At the HSE06 on r2SCAN+rVV10 geometries level, aluminum replacing hafnium paired with a vacancy of oxygen at the 180-degree domain wall on (100) in polar orthorhombic (Pca21) HfO2 (DW with no tetragonal-mode reversal or polar-layer shift, charge state +1, complex at (0, 0, 0) and (0.25, -0.25, -0.25) of the nonpolar parent, 3-coordinate O site, 51 Å² of DW per complex) (remark: not checked against measurements; the wall slides freely from some places; the fixed cell favours places midway through a step; the wall is held partway through a step, so it depends on the defects' spacing; uncorrected for its images' field, which can attract the wall) shows an E_bind (defect–wall, positive when attractive) of 0.218 eV. According to LDA on r2SCAN+rVV10 geometries, V_O at the 180° (100) domain wall in orthorhombic Pca2_1 Hf0.5Zr0.5O2 (with the tetragonal pattern reversed and the polar layers in register, cations ordered in planes that alternate along c, charge 0, defect at (0.25, 0.75, 0.25) of the non-polar parent's cell, 3-fold O site, one defect per 51 Å² of wall) (remark: not checked against measurements; the two domains differ here, though by symmetry they shouldn't; the wall doesn't stay at some places; the wall slides freely from some places) has an E_bind (defect–wall, positive when attractive) of 0.259 eV. At the LDA on r2SCAN+rVV10 geometries level, a vacant N site at the (10-10)-oriented 180° domain wall in w-AlN (zigzag IDB*, εxx = εyy = +2% with z along the polar axis, charge q = +1, 1 defect per 93 Å² of domain wall) (remark: not checked against measurements; uncorrected for its images' field, which can attract the wall) shows an E_bind (defect–wall, positive when attractive) of 0.175 eV and an absolute energy difference between the two domains of 0.000 eV. At the LDA on r2SCAN+rVV10 geometries level, a vacancy of O at the head-to-tail 90° domain wall on (101) in tetragonal PbTiO3 (defect coordinates (0, 0.5, 0.5) referred to the nonpolar parent cell, charge q = +2, wall coverage of one defect per 89 Å²) (remark: not checked against measurements; the periodic cell distorts the wall's potential step; uncorrected for its images' field, which can attract the wall) shows an E_bind (defect–wall, positive when attractive) of 0.055 eV and an absolute energy difference between the two domains of 0.387 eV. At the r2SCAN on r2SCAN+rVV10 geometries level, Y in place of Hf paired with a vacancy of O at the 180° domain wall on (010) in polar orthorhombic (Pca21) HfO2 (with the tetragonal pattern reversed and the polar layers in register, which is locally Pbca, charge +1, defect at (0, 0, 0) and (0.25, -0.25, -0.25) of the non-polar parent's cell, 3-fold O site, one defect per 53 Å² of wall) (remark: not checked against measurements; the defect partly reverses its neighbours; the defect changes its form as the wall passes; a layer can be half reversed, so the wall's places are only nominal; uncorrected for its images' field, which can attract the wall) shows an E_bind (defect–wall, positive when attractive) of -0.057 eV. At the r2SCAN+rVV10 level, Mg in place of Al paired with Hf in place of Al at the 180° domain wall on (10-10) in wurtzite AlN (the zigzag inversion boundary IDB*, charge 0, defect at (0.333, 0.667, 0) and (-0.333, 0.333, -0.5) of the non-polar parent's cell, one defect per 93 Å² of wall) (remark: not checked against measurements) shows an E_bind (defect–wall, positive when attractive) of 0.047 eV and an absolute energy difference between the two domains of 0.071 eV. According to HSE06 on r2SCAN+rVV10 geometries, Zn in place of Al at the 180° domain wall on (21-30) in wurtzite AlN (an IDB* with a kink every 2½ cells, whose step moves those kinks, charge -1, one defect per 82 Å² of wall) (remark: not checked against measurements; uncorrected for its images' field, which can attract the wall) has an E_bind (defect–wall, positive when attractive) of 0.041 eV and an absolute energy difference between the two domains of 0.000 eV. According to PBEsol on r2SCAN+rVV10 geometries, Sc in place of Al paired with O in place of N at the 180° domain wall on (10-10) in wurtzite AlN (the zigzag inversion boundary IDB*, charge +1, defect at (0.333, 0.667, 0) and (0.333, 0.667, -0.5) of the non-polar parent's cell, one defect per 93 Å² of wall) (remark: not checked against measurements; uncorrected for its images' field, which can attract the wall) has an E_bind (defect–wall, positive when attractive) of 0.052 eV and an absolute energy difference between the two domains of 0.258 eV. According to HSE06 on r2SCAN+rVV10 geometries, Ti in place of Zr at the 180° domain wall on (010) in polar orthorhombic (Pca21) ZrO2 (with the tetragonal pattern reversed and the polar layers in register, which is locally Pbca, charge 0, defect at (0, 0, 0) of the non-polar parent's cell, one defect per 54 Å² of wall) (remark: not checked against measurements) has an E_bind (defect–wall, positive when attractive) of -0.005 eV and an absolute energy difference between the two domains of 0.001 eV. At the r2SCAN+rVV10 level, B_Ga substitutional defect at the 180° DW on (10-10) in wz-GaN (IDB*-type inversion domain wall (zigzag), defect in the 0 charge state, areal defect density 1/99 Å⁻²) (remark: not checked against measurements) shows an E_bind (defect–wall, positive when attractive) of 0.175 eV and an absolute energy difference between the two domains of 0.000 eV. According to PBEsol on r2SCAN+rVV10 geometries, Yb_Ga substitutional defect at the 180° DW on (10-10) in wz-GaN (IDB*-type inversion domain wall (zigzag), defect in the 0 charge state, areal defect density 1/99 Å⁻²) (remark: not checked against measurements) has an E_bind (defect–wall, positive when attractive) of 0.106 eV and an absolute energy difference between the two domains of 0.000 eV. According to PBEsol on r2SCAN+rVV10 geometries, N substituting for O at the 180° domain wall on (100) in tetragonal PbTiO3 (biaxially clamped to SrTiO3 along a and b, defect charge state -1, located at (0.5, 0.5, 0) of the paraelectric parent cell, periodic wall area 65 Å² per defect) (remark: not checked against measurements; uncorrected for its images' field, which can attract the wall) has an E_bind (defect–wall, positive when attractive) of 0.148 eV and an absolute energy difference between the two domains of 0.001 eV.